{"formula": "monoclinic BrCl2OTa", "sg": "C2/m, No. 12", "xc": "r2SCAN+rVV10", "electron DOS effective mass [m0]": 3.2, "effective density of states at the conduction band edge at 300 K [per cm³]": 1.5e+20, "CB1–CB2 separation [eV]": 0.00, "effective mass of a hole (m*_h) [m0]": 6.9, "DOS effective mass m*_DOS (holes) [m0]": 10, "effective valence band density of states (300 K) [per cm³]": 8.3e+20}